Calculated properties

1. cubic VFe₁₄Al (Pm3̄m): DFT-r2SCAN computed band gap 0.00 eV